DFT results

TcRu$_2$RhB$_4$ (P-6m2, hexagonal); PBEsol; energy of formation: -0.33 eV/atom
ScIr(BO$_3$)$_2$ (R-3, rhombohedral); r2SCAN; energy of formation: -2.42 eV/atom
Cu$_5$Ga$_2$Al$_3$O$_{10}$ (R-3m, rhombohedral); r2SCAN; energy of formation: -1.97 eV/atom
AlSiSe (R-3m); r²SCAN+D4; energy of formation: -0.57 eV/atom
Bi$_2$Se$_2$Cl$_7$ (P4/n, tetragonal); r²SCAN+D4; energy of formation: -0.94 eV/atom
BaMgPbSb (P-3m1); optB86b-vdW; energy of formation: -0.70 eV/atom
Hf$_2$Al$_4$C$_5$ (R-3m, rhombohedral); r2SCAN; energy of formation: -0.54 eV/atom
Ag3CuO4 (C2/c); r²SCAN+U; energy of formation: -0.35 eV/atom
ScNb5C6 (P4/mmm); r2SCAN; energy of formation: -0.68 eV/atom
Li$_2$MgHf$_6$Zr$_3$N$_{12}$ (P-3m1, trigonal); r2SCAN; energy of formation: -1.81 eV/atom
SrNiAl4Si2 (R-3m); r2SCAN; energy of formation: -0.39 eV/atom
AgO$_2$ (P-3m1, trigonal); r²SCAN+rVV10; energy of formation: 0.31 eV/atom
Pb$_3$CdTe$_4$ (Pm-3m, cubic); r²SCAN+rVV10; energy of formation: -0.44 eV/atom
Ca$_2$CuN$_2$ (I4/mmm, tetragonal); r2SCAN; energy of formation: -0.71 eV/atom
Na$_7$As (P4/mmm, tetragonal); r2SCAN; energy of formation: -0.17 eV/atom
CdZnSn$_2$GeTe$_5$ (R3m, rhombohedral); r2SCAN; energy of formation: -0.31 eV/atom